Computed values

orthorhombic MnZn5 [Cmmm, #65] was studied in PBEsol, where its lowest Γ-point phonon frequency excluding acoustic modes (imaginary reported as negative) equals 118.2 1/cm. Within EAM (force field), PtAl7 [P2/m] is found to have a lowest Γ-point phonon frequency excluding acoustic modes (imaginary reported as negative) of 73.13 1/cm. chalcopyrite copper indium disulfide was studied in PBEsol, where its lowest Γ-point phonon frequency excluding acoustic modes (imaginary reported as negative) equals 72.38 1/cm. hexagonal Nb4ZnGeC2 [P-6m2, #187] was studied in PBEsol, where its lowest Γ-point phonon frequency excluding acoustic modes (imaginary reported as negative) equals 82.70 1/cm, its phonon-limited in-plane resistivity ρab at room temperature equals 54.13 micro-ohm cm, its phonon resistivity ρph parallel to c at room temperature equals 106.8 micro-ohm cm, its e-ph coupling constant equals 0.553 and its electronic mean free path ℓ at room temperature equals 3.694 nm. rhombohedral Zn5SSe4 [R3m, #160] (+2.4% biaxial strain in the (11-20) plane) was studied in PBEsol, where its lowest Γ-point phonon frequency excluding acoustic modes (imaginary reported as negative) equals 38.21 1/cm. tetragonal Ta3Cu [P4/mmm, #123] was studied in r2SCAN, where its lowest Γ-point phonon frequency excluding acoustic modes (imaginary reported as negative) equals 110.6 1/cm. Within PBEsol, monoclinic GeSiN2O [Cm, #8] is found to have a lowest Γ-point phonon frequency excluding acoustic modes (imaginary reported as negative) of 209.5 1/cm, an average lattice thermal conductivity at room temperature of 60.83 W/(m·K) and an isotropic average of the lattice thermal conductivity tensor at room temperature in the absence of isotopic disorder of 64.85 W/(m·K). YSc2GaO [P4/mmm] was studied in SevenNet-l3i5 (machine-learned potential), where its lowest Γ-point phonon frequency excluding acoustic modes (imaginary reported as negative) equals 64.57 1/cm. Within MACE-MPA-0 (machine-learned potential), hexagonal NbCoP [P-62m, #189] is found to have a lowest Γ-point phonon frequency excluding acoustic modes (imaginary reported as negative) of 148.4 1/cm. anti-CdCl2-type yttrium hypocarbide (+1.5% shear strain between [11-20] and [1-100]) was studied in PBEsol, where its lowest Γ-point phonon frequency excluding acoustic modes (imaginary reported as negative) equals 134.7 1/cm. tetragonal Ag3IrAu2 [P4/mmm, #123] was studied in PET-OMAD-S (machine-learned potential), where its lowest Γ-point phonon frequency excluding acoustic modes (imaginary reported as negative) equals 42.71 1/cm. Within PBEsol, Sc2HfCu [P4/mmm] (-0.5% uniaxial strain along [001]) is found to have a lowest Γ-point phonon frequency excluding acoustic modes (imaginary reported as negative) of 105.9 1/cm. Mn2P [I4/mcm] was studied in HSE06, where its lowest Γ-point phonon frequency excluding acoustic modes (imaginary reported as negative) equals -556.4 1/cm. Within PBEsol, cubic Hf3As4 [I-43d, #220] is found to have a lowest Γ-point phonon frequency excluding acoustic modes (imaginary reported as negative) of 67.56 1/cm. Experiment gives ZnSiN2 (Pna21) a refractive index of 2.18 (film, at 676.4 nm, in the basal plane, TM guided mode, assumed to be n_y). chalcopyrite zinc silicon nitride (at 15 GPa) was studied in PBEsol, where its lowest Γ-point phonon frequency excluding acoustic modes (imaginary reported as negative) equals 181.4 1/cm, its relative permittivity εr (electronic contribution, averaged over directions) equals 5.127, its long-wavelength refractive index n∞ averaged over polarisation directions equals 2.264 and its birefringence Δn (ne − no) equals -0.031. tetragonal SrTiSb [I4/mmm, #139] (+1% biaxial strain in the (110) plane, other dimensions held) was studied in MACE-MPA-0 (machine-learned potential), where its lowest Γ-point phonon frequency excluding acoustic modes (imaginary reported as negative) equals 71.66 1/cm. tetragonal W2SO5 [P4mm, #99] was studied in PBE0, where its lowest Γ-point phonon frequency excluding acoustic modes (imaginary reported as negative) equals -51.12 1/cm. Within r2SCAN, rhombohedral Al8As5Sb3 [R3m, #160] is found to have a lowest Γ-point phonon frequency excluding acoustic modes (imaginary reported as negative) of 32.62 1/cm, an average lattice thermal conductivity at room temperature of 35.34 W/(m·K), a κL perpendicular to c at room temperature of 42.50 W/(m·K), a κph ∥ c at room temperature of 21.02 W/(m·K) and an isotropic average of the lattice thermal conductivity tensor at room temperature in the absence of isotopic disorder of 35.81 W/(m·K). tetragonal Ti4Ag3Hg [I4/mmm, #139] was studied in r2SCAN, where its lowest Γ-point phonon frequency excluding acoustic modes (imaginary reported as negative) equals 82.29 1/cm. Au3ZnAl2 [P4/mmm] was studied in PBEsol, where its lowest Γ-point phonon frequency excluding acoustic modes (imaginary reported as negative) equals 32.21 1/cm. Within r2SCAN+rVV10, SnSb2Te4 [R-3m] (-1.2% biaxial strain in the (0001) plane) is found to have a lowest Γ-point phonon frequency excluding acoustic modes (imaginary reported as negative) of 33.71 1/cm. Within PET-MAD-S 1.6 (machine-learned potential), ThCr2Si2-type LaNi2As2 (-0.75% biaxial strain in the (001) plane) is found to have a lowest Γ-point phonon frequency excluding acoustic modes (imaginary reported as negative) of 37.14 1/cm. Within r2SCAN, trigonal Ag2HfP2 [P-3m1, #164] is found to have a lowest Γ-point phonon frequency excluding acoustic modes (imaginary reported as negative) of 62.58 1/cm. trigonal EuMn2Sb2 [P-3m1, #164] was studied in PBEsol (remark: not the ground state), where its lowest Γ-point phonon frequency excluding acoustic modes (imaginary reported as negative) equals 62.42 1/cm.